1. otherwise hydrogen-covered silicon (110) face, band of the Si-H stretch of SiH bonded to Ge and two Si (one mode per cell) at the reacting site before the step Cl* + H* → HCl(g) (at two bonded surface atoms (Si-Cl and Ge-H)), 1.3 nm² supercell: r²SCAN+rVV10 (remark: not checked against measurements; this method's intensities are noisy on Si and Ge, and weak ones by twofold or more) infrared intensity I_⊥ (per cell, field perpendicular to the surface plane) 6.8 km/mol
2. amorphous Al2O3 with 7.2 OH per nm², reaction O-H* + Mo(PhEt)2 → O-Mo(PhEt)(PhEt·H)* (Mo(PhEt)2 = bis(ethylbenzene)molybdenum) at a full inhibitor layer of bis(dimethylamino)dimethylsilane (bound by SiMe2(NMe2)2 + H* → SiC4H12N* + C2H7N; 1.8 per nm²), less one molecule per cell,, 1.11 nm² cell, gas at 10 Pa: transition-state theory on rev-vdW-DF2//r²SCAN+rVV10 (remark: not checked against measurements; an unconfirmed saddle; one patch of a glass that a learned potential made; the slab has a lower form; with estimated vibrations) common logarithm of the rate coefficient for the reverse process (per second) at 250 °C 9.8
3. InGaZnO4 (space group P2/m), interstitial N, Ga and Zn ordered in rows, charge +2, spin 1/2, about Cs symmetry, nucleus: In with 6 O at 2.11 to 2.23 Å, 4.46 Å from the atom with the most spin, mean of 2 alike: HSE06 hybrid DFT (remark: the isotropic part lacks core polarization) principal ¹¹⁵In hyperfine coupling constant of smallest magnitude 3.48 MHz, principal ¹¹⁵In hyperfine coupling constant of intermediate magnitude 3.62 MHz, principal ¹¹⁵In hyperfine coupling constant of largest magnitude 5.05 MHz
4. the reaction H2* + Cl* → HCl* + H* on Al/Sc-terminated Al3Sc(111): rev-vdW-DF2 (remark: this method missed its lab check) E_act vs. separately adsorbed reactants 1.35 eV
5. complex of Ti_W and a nearby H adatom in unsupported monolayer 2H-WS₂: dielectric-dependent range-separated hybrid r²SCAN (remark: depends on the cell's size; the same atoms are lower as another defect; such values missed their lab check) transition level ε(1+/0) measured from the VBM 0.24 eV, transition level ε(1+/0) measured down from the CBM 2.69 eV, (+1/0) charge transition level relative to the vacuum level -6.20 eV
6. PtSi (platinum monosilicide) (space group Pnma, orthorhombic), off-center H on the Pt site: DFT (PBEsol) (remark: not checked against measurements; the crystal distorts easily, so it may depend on the cell; may depend on the cell's size) formation energy relative to the most stable H site in the extreme Pt-rich limit, where a native defect has zero formation energy 1.32 eV, formation energy relative to the most stable H site in the extreme Si-rich limit, where a native defect has zero formation energy 0.00 eV, formation energy above that of the most favorable H site, for chemical potentials at the middle of their allowed range 0.36 eV
7. amorphous mixed oxide of indium, gallium and zinc in the atomic proportions 3:1:1, In atom (bonded to 6 O at 2.09 to 2.31 Å), pristine, quenched model 4: r2SCAN meta-GGA (remark: such values missed their lab check, which had only other elements; a learned potential made the glass; the sign means little, as η is near 1) QCC C_Q for In-115 190 MHz, quadrupolar asymmetry 0.94
8. gas-phase electron-impact dissociative ionization TeCl₂ + e⁻ → Cl⁺ + TeCl + 2e⁻: PBE0-D3(BJ)//ωB97X-D3(BJ) (remark: not checked against measurements) 0 K thermochemical threshold energy 15.54 eV